Computed values

crystal & system & theory & remark & result \\
\hline
a-SiO2 (4.1 OH/nm²) & band of the N-C stretch of CH3 bonded to N (mixed with the N-C stretch of CH2 bonded to C and N; skeletal bend at Hf bonded to three N and O; the 2nd highest in wavenumber of 3 such; one mode per cell) at the reacting site after the step O-H* + Hf(NEtMe)4 → O-Hf(NEtMe)3* + HNEtMe, simulation cell of 1.5 nm² & r2SCAN+rVV10 & not checked against measurements; one small patch, and a learned potential made the glass; the product may have lower forms & infrared intensity (per cell, field normal to the surface) 1.9 km/mol \\
β-Si3N4(0001) with 6.0 NH2 and 6.0 NH per nm² & band of the rock of CH3 bonded to N (mixed with the Hf-N stretch of N bonded to two C and Hf; the 4th highest in wavenumber of 4 such; one mode per cell) at the reacting site after the step N-H* + HfCp(NMe2)3 → N-Hf(C5H5)(NMe2)2* + HNMe2, 1.5 nm² cell & rev-vdW-DF2 & not checked against measurements; the product may have lower forms; less sure, as it couples to atoms that were held & infrared intensity (per cell, field normal to the surface) 2.1 km/mol \\
otherwise H-covered Si(110) & band of the bend of SiH bonded to two Cl and Si (the higher in wavenumber of 2 such; one mode per cell) at the reacting site after the step SiHCl3(g) → SiHCl2* + Cl* (at two bonded surface atoms (bare Si and bare Si)), 1.3 nm² cell & r2SCAN+rVV10 & not checked against measurements; this method's intensities are noisy on Si and Ge, and weak ones by twofold or more; the product may have lower forms & infrared intensity (per cell, field normal to the surface) 0.8 km/mol \\
hydroxyl-bearing (111) face of In2O3 (bixbyite structure) with 3.4 OH per nm² in bridging sites & band of the antisymmetric Hf-Cl stretch of Cl bonded to Hf (mixed with the skeletal bend at In bonded to six O; the higher in wavenumber of 2 such; one mode per cell) at the reacting site after the step O-H* + HfCl4 → O-HfCl3* + HCl, simulation cell of 1.8 nm² & GGA-PBEsol & not checked against measurements; the product may have lower forms; less sure, as it couples to atoms that were held & infrared intensity (per cell, field normal to the surface) 2.1 km/mol \\
4H-SiC(0001), with one H on each top Si atom & band of the skeletal bend at Mo bonded to Cl, two O and Si (mixed with the Mo-Cl stretch of Cl bonded to Mo; one mode per cell) at the reacting site after the step Si-H* + MoO2Cl2 → Si-MoO2Cl* + HCl, 1.0 nm² cell & GGA-PBEsol & not checked against measurements; the product may have lower forms; rough, from few k-points & infrared intensity (per cell, summed over both in-plane directions) 1.3 km/mol \\
hydroxylated α-Al2O3(0001) (15.3 bridging OH/nm²) & band of the antisymmetric deformation of CH3 bonded to Si (6 modes per cell) at the reacting site after the step O-H* + SiMe3Cl → O-SiMe3* + HCl, simulation cell of 1.4 nm² & GGA-PBEsol & not checked against measurements; the product may have lower forms; rough, from few k-points & infrared intensity (per cell, summed over both in-plane directions) 5.9 km/mol \\
amorphous InGaZnO4 with 6.9 OH per nm² & band of the bend of OH bonded to Ga (the higher in wavenumber of 2 such; one mode per cell), 1.2 nm² cell & rev-vdW-DF2 & not checked against measurements; one small patch, and a learned potential made the glass & infrared intensity (per cell, field normal to the surface) 13 km/mol \\
H-covered Ge(001)-2×1, with its top layer of Si & band of the wag of SiH2 bonded to two Ge (2 modes per cell) at the reacting site before the step H* + H* → H2(g) (with both atoms from the first of two neighbouring top atoms that aren't dimerised (SiH-H and SiH-H); each site atom also has an outer H), 2.6 nm² cell & rev-vdW-DF2 & not checked against measurements & infrared intensity (per cell, field normal to the surface) 0.0 km/mol \\
GaN(0001) with Ga on-top site coverages θ(OH) = 0.75 and θ(H2O) = 0.25 & band of the O-H stretch of hydrogen-bonded OH2 bonded to Ga (the 2nd highest in wavenumber of 5 such; one mode per cell), simulation cell of 1.0 nm² & GGA-PBEsol & not checked against measurements; the slab has an unscreened polarization field & infrared intensity (per cell, field normal to the surface) 3.9 km/mol \\
aminated monoclinic HfO2(001), with 3.8 bridging NH2 and 3.8 bridging OH per nm² & band of the O-H stretch of hydrogen-bonded OH bonded to two Hf (4 modes per cell), simulation cell of 1.1 nm² & GGA-PBEsol & not checked against measurements; rough, from few k-points & infrared intensity (per cell, summed over both in-plane directions) 10000 km/mol \\
Ru(0001) with no preadsorbed species & band of the rock of CH3 bonded to N (the 2nd highest in wavenumber of 3 such; one mode per cell) at the reacting site before the step NMe2* + H* → HNMe2 (earlier: HNMe2 dissociates at a bond to H), simulation cell of 1.0 nm² & r2SCAN+rVV10 & not checked against measurements & infrared intensity (per cell, field normal to the surface) 0.6 km/mol \\
Mo(110) with no preadsorbed species & band of the rock of NH2 bonded to two Mo (one mode per cell) at the reacting site after the step NH3 → NH2* + H* (NH3 dissociates at a bond to H), simulation cell of 1.1 nm² & r2SCAN+rVV10 & not checked against measurements; the product may have lower forms & infrared intensity (per cell, field normal to the surface) 0.1 km/mol \\
diamond(111), with one H on each top C atom & band of the C-H stretch of CH bonded to three C (mixed with the motion of the slab's own bonds; 16 modes per cell), 0.9 nm² cell & GGA-PBEsol & not checked against measurements & infrared intensity (per cell, field normal to the surface) 200 km/mol \\
hydroxylated wurtzite ZnO(0001) (5.6 bridging OH/nm²) & band of the bend of OH bonded to three Zn (the higher in wavenumber of 2 such; one mode per cell) at the reacting site after the step O-H* + SiMe3(NMe2) → O-SiMe3* + HNMe2, simulation cell of 1.1 nm² & GGA-PBEsol & not checked against measurements; the slab has an unscreened polarization field; the product may have lower forms; rough, from few k-points & infrared intensity (per cell, summed over both in-plane directions) 18 km/mol \\